First-principles data

ordered Na0.8Li0.2Br (I4/mmm, tetragonal), -0.5% [001] uniaxial strain by PBE => energy relative to the unstrained cell 0.073 meV/atom, uniaxial stress, positive in tension -0.178 GPa